Calculations on the (110) surface of AgI (Fm-3m) (12.7 Å film) with DFT (PBEsol) yield a CBM depth below vacuum of 4.41 eV. Calculations on a two-dimensional crystal of ordered W₀.₅Mo₀.₅Te₂ (#8) (thickness of 3 layers) with vdW-DF2 (remark: doubtful) yield a CBM depth below vacuum of 4.13 eV.